Calculated properties

formula & space group & case & method & remark & electron effective mass m* [m0] \\
\hline
Si2CN4 & Aea2 & -1% uniaxial strain along [010] & GFN1-xTB (tight binding) & - & 1.64 \\
AlInCr$_{2}$O$_{8}$ & P-3m1 & - & DFT-r2SCAN & doubtful & 1.43 \\
Cd$_{7}$MgS$_{6}$Se$_{2}$ & P3m1 & - & DFT-PBEsol & - & 0.12 \\
C$_{2}$H$_{5}$N$_{3}$O$_{3}$ & Cc & - & r²SCAN+D3(BJ) & - & 2.24 \\
KRhSe2 & R-3m & +2% uniaxial strain along [0001], other dimensions held & MVS & - & 0.37 \\
C$_{6}$H$_{12}$N$_{2}$PdS$_{4}$ & P-1 & 3 GPa & r²SCAN+rVV10 & doubtful & 2.88 \\
BI$_{3}$ (boron triiodide) & P6$_{3}$/m & 2 GPa & HSE06+D3 & - & 1.06 \\
WS$_{2}$ (tungsten disulfide) & P-6m2 & 3 GPa & HSE06+D3 & - & 0.52 \\
SnGeO3 & R-3 & +2% uniaxial strain along [11-20], other dimensions held & rev-vdW-DF2 & doubtful & 0.89 \\
Li$_{6}$PO$_{5}$I & F-43m & - & DFT-PBEsol & - & 0.51 \\
C14H18Br2At2N2 & P-1 & at 3 GPa & DFT-PBEsol & doubtful & 3.67 \\
SrHfN$_{2}$O$_{8}$ & P-3 & - & DFT-PBEsol & doubtful & 3.69 \\
ilmenite-type zinc metatitanate & R-3 & +1% biaxial strain parallel to (0001) & DFT-PBEsol & doubtful & 3.19 \\
orthorhombic-I ZrO2 & Pbca & +0.8% biaxial strain in the (001) plane & DFT-r2SCAN & - & 1.39 \\
AuInGeSe$_{4}$ & I-4 & - & DFT-PBEsol & - & 0.05 \\
Mg$_{2}$SeS & P-4m2 & - & DFT (LDA) & - & 0.23 \\
BeMg$_{3}$S$_{4}$ & I-42m & - & DFT-HSE06 & - & 0.42 \\
Al$_{2}$TeSe$_{2}$ & P1 & - & DFT-PBEsol & doubtful & 0.40 \\
ZrFe$_{2}$Ge & Fm-3m & - & M06-SX & - & 0.51 \\
C7H6N2 & P21 & at 1 GPa & SCAN+rVV10 & - & 2.80 \\
In2NbSbO8 & P2 & - & DFT-PBEsol & - & 0.37 \\
C$_{7}$H$_{4}$I$_{2}$Se & P2$_{1}$/m & constrained to the C$_{7}$H$_{4}$Br$_{2}$Se lattice & PBEsol+D3(BJ) & doubtful & 1.53 \\
PbMgLa$_{2}$O$_{5}$ & Immm & - & PBEsol+D3 & - & 0.43 \\
C18H16S2 & P21/c & at 3 GPa & SCC-DFTB+LJ (tight binding) & doubtful & 5.62 \\
ilmenite-type zinc metasilicate & - & +1% biaxial strain parallel to (10-10) & DFT-PBEsol & - & 0.33 \\
SiGeO$_{4}$ & I-4 & +1.8% [100]/[001] shear strain & DFT-r2SCAN & - & 0.54 \\
C6Br6 & P21/c & - & r²SCAN+D3(BJ) & - & 0.62 \\
Zn$_{5}$In$_{2}$S$_{8}$ & I-4m2 & under uniaxial strain of -0.8% in the [110] direction & DFT-PBEsol & - & 0.17 \\
CdI2-type SiS2 & P-3m1 & at 2 GPa & r²SCAN+D3(BJ) & - & 0.36 \\
3R β-CuCNS & - & under uniaxial strain of -0.8% in the [11-20] direction & WC & - & 0.51 \\
Pb$_{3}$P$_{2}$O$_{8}$ & C2/m & - & r²SCAN+rVV10 & doubtful & 0.57 \\
B$_{6}$P$_{5}$As & Cm & +3.38% [001]/[010] shear strain & DFT-r2SCAN & - & 0.31 \\